Calculated properties

According to r2SCAN meta-GGA, interstitial As in W5N6 in P63/mcm has a binding energy of one added As atom of -5.14 eV, a volume that one added As atom takes up of 10.5 Å³ and a change of the cell's net moment with one As atom added of 0.00 μB.